DFT results

La2B3Cl (P-6m2), r2SCAN structure by r²SCAN + Boltzmann transport with a constant mean free path (remark: not checked against measurements) -> orbital MR (B ⊥ I, Bλ = 100 T nm, three-axis average) 3.0 %, orbital MR (B ⊥ I, Bλ = 1000 T nm, three-axis average) 83 %, relative resistivity change from orbital motion in a longitudinal magnetic field, averaged over three axes at Bℓ = 100 T nm 1.4 %, relative resistivity change from orbital motion in a longitudinal magnetic field, averaged over three axes at Bℓ = 1000 T nm 25 %
Mo (single atom) / free-standing 1L h-BN with one V_B by r²SCAN+rVV10 (remark: not checked against measurements; leaving the opening costs more) -> ΔE‡ for passage through the sheet, relative to the landing site 2.22 eV